DFT results

rev-vdW-DF2 run on O-transfer step from adsorbed CH₃O to the Ru(101̄5) surface, CH₃O* → CH₃* + O* (remark: this method missed its lab check) finished: activation energy from the adsorbed reactant = 1.40 eV
optB88-vdW//rev-vdW-DF2 run on SiH₂OC(CH₃)(CHC(CH₃)(O))* → acac* + SiH₂* on Mo(110), acac: acetylacetonate (remark: the same calculation in rev-vdW-DF2 missed its lab check) finished: activation energy from the adsorbed reactant = 0.05 eV